{"compound": "low-density amorphous InGaZnO₄ (5.24 g/cm³)", "system": "O atom (neighbours Ga at 1.82 Å (which has 4 O), Ga at 1.85 Å (4 O), Ga at 2.01 Å (4 O); 2.6 Å from the defect) at interstitial H (charge -1; as H on metal; nearest metals Ga at 1.6 Å, In at 2.7 Å, Ga at 2.7 Å, Ga at 2.9 Å and Zn at 2.9 Å)", "method": "HSE06 ΔSCF on r²SCAN geometries", "remark": "not checked against measurements; a learned potential made the glass; usually not the lowest form at this charge; without the cell's charged background, about 0.2 eV higher per unit of positive charge", "core-level O 1s binding-energy shift (relative to its element's mean in the defect-free film) [eV]": 0.32}
{"compound": "4H-SiC", "space_group": "P63mc", "system": "B on Si's site next to interstitial O, 4H polytype, charge -1, on the Si site with 4 C at 1.89 to 1.90 Å, atom: O with 1 C at 1.42 Å and 1 B at 1.43 Å, part of the defect", "method": "PBEsol ΔSCF on r²SCAN geometries", "remark": "such values missed their lab check", "core-level O 1s binding-energy shift (relative to O on C's site at charge +2) [eV]": -2.75}
{"compound": "clean (111) surface of copper", "system": "O atom (in Cl3MoO; bonded to Mo) of the adsorbed product of the step MoOCl4 → MoOCl3* + Cl*, coverage 1.14 per nm²", "method": "r²SCAN ΔSCF on r²SCAN+rVV10 geometries", "remark": "not checked against measurements; may be in another magnetic state; the product may have lower forms", "core-level O 1s binding-energy shift (relative to O bonded to Mo in gaseous MoOCl4, after adding the adsorbate-free surface's work function) [eV]": -4.56, "initial-state part of the O 1s shift (relative to O bonded to Mo in gaseous MoOCl4, after adding the adsorbate-free surface's work function) [eV]": -1.72, "final-state (screening) part of the O 1s shift (relative to O bonded to Mo in gaseous MoOCl4, after adding the adsorbate-free surface's work function) [eV]": -2.84}
{"compound": "SiO2 on Si(111)", "system": "O atom (bonded to 2 Si at 1.60 Å with an angle of 134°; 3.0 Å from the defect's centre; 5.2 Å into the amorphous SiO2 from the interface) at interstitial H (charge -1; 6.0 Å into the amorphous SiO2 from the interface) in a stack", "method": "PBEsol ΔSCF on HSE06 geometries", "remark": "atoms' shifts narrowly missed their lab check; one small model of the interface", "core-level O 1s binding-energy shift (relative to the same atom without the defect) [eV]": -0.68, "initial-state part of the O 1s shift (relative to the same atom without the defect) [eV]": -0.66, "final-state (screening) part of the O 1s shift (relative to the same atom without the defect) [eV]": -0.02}
{"compound": "alpha-aluminum oxide", "space_group": "R3̄c", "system": "carbon-oxygen pair (C_Al–Oᵢ), charge +1, atom: O with 1 C at 1.41 Å and 1 O at 1.47 Å, part of the defect", "method": "HSE06 ΔSCF on r²SCAN geometries", "remark": "such values missed their lab check", "core-level O 1s binding-energy shift (relative to the perfect crystal) [eV]": 3.12}
{"compound": "amorphous In-Ga-O with In:Ga = 3:1", "system": "O atom (neighbours Ga at 1.84 Å (which has 4 O), In at 2.11 Å (5 O), In at 2.21 Å (6 O); 2.57 Å from the defect) at an O vacancy (charge 0; the missing O was bonded to 2 In and 2 Ga; nearest metals Ga at 1.8 Å, In at 1.9 Å, Ga at 2.2 Å, In at 2.7 Å and Ga at 3.3 Å)", "method": "r²SCAN ΔSCF", "remark": "not checked against measurements; a learned potential made the glass; it may ionize in a larger cell", "core-level O 1s binding-energy shift (relative to its element's mean in the defect-free film) [eV]": 0.12}
{"compound": "wurtzite zinc oxide", "space_group": "P6₃mc", "system": "bismuth on the zinc site (BiZn), charge +1, atom: O with 3 Zn at 1.99 to 2.01 Å and 1 Bi at 2.21 Å, 2.2 Å from the defect", "method": "r²SCAN ΔSCF", "remark": "such values missed their lab check", "core-level O 1s binding-energy shift (relative to the perfect crystal) [eV]": 0.40, "initial-state part of the O 1s shift (relative to the perfect crystal) [eV]": 0.77, "final-state (screening) part of the O 1s shift (relative to the perfect crystal) [eV]": -0.37}
{"compound": "a-HfO₂ on a-InGaZnO₄", "system": "O atom (bonded to 1 O at 1.48 Å and 3 Hf at 2.18 to 2.66 Å; 5.3 Å from the defect's centre; 4.0 Å into the amorphous HfO2 from the interface) at an O vacancy with added 2 F (charge +2; 0.9 Å into the amorphous HfO2 from the interface) in a stack", "method": "PBEsol ΔSCF on HSE06 geometries", "remark": "atoms' shifts narrowly missed their lab check; one small model of the interface; includes a wider rearrangement of the stack; atoms move off their sites; a final state kept from drawing electrons into an empty level", "core-level O 1s binding-energy shift (relative to the same atom without the defect) [eV]": 2.76, "initial-state part of the O 1s shift (relative to the same atom without the defect) [eV]": 2.66, "final-state (screening) part of the O 1s shift (relative to the same atom without the defect) [eV]": 0.10}
{"compound": "In-Ga-Zn oxide (amorphous, 3:1:2 metal atomic ratio)", "system": "O atom (neighbours Zn at 1.95 Å (which has 4 O), Zn at 2.07 Å (4 O), In at 2.18 Å (5 O), In at 2.22 Å (5 O)), defect-free, quenched sample 6", "method": "HSE06 ΔSCF on r²SCAN geometries", "remark": "not checked against measurements; a learned potential made the glass", "core-level O 1s binding-energy shift (relative to its element's mean in the defect-free film) [eV]": 0.25}
{"compound": "amorphous Ga-Zn-O with Ga:Zn = 2:1", "system": "O atom (neighbours Ga at 1.82 Å (which has 4 O), Zn at 1.93 Å (4 O), Zn at 1.94 Å (4 O)), defect-free, quenched sample 2", "method": "r²SCAN ΔSCF", "remark": "not checked against measurements; a learned potential made the glass", "core-level O 1s binding-energy shift (relative to its element's mean in the defect-free film) [eV]": -0.27}
{"compound": "(101) face of alpha-cristobalite SiO₂ carrying 4.9 hydroxyls per square nanometre as single silanols", "system": "O atom (in AlCl3HHfO2; bonded to H and Al; accepting an H bond from O) of the adsorbed product of the step Al-O-H* + HfCl4 → Al-O-HfCl3* + HCl (earlier: AlMe3 monomer binds at O-H and loses Me as CH4, then H2O replaces the grafted group's Me with OH, releasing CH4 (twice)), coverage 0.61 per nm²", "method": "PBEsol ΔSCF on r²SCAN+rVV10 geometries", "remark": "not checked against measurements; the product may have lower forms", "core-level O 1s binding-energy shift (relative to O bonded to 2 H in gaseous H2O) [eV]": -2.05}
{"compound": "amorphous HfO2 on amorphous SiO2", "system": "O atom (bonded to 3 Hf at 2.03 to 2.11 Å; 5.2 Å into the amorphous HfO2 from the interface) in a stack", "method": "HSE06 ΔSCF", "remark": "atoms' shifts narrowly missed their lab check; one small model of the interface", "core-level O 1s binding-energy shift (relative to the mean line inside the amorphous HfO2) [eV]": 0.35}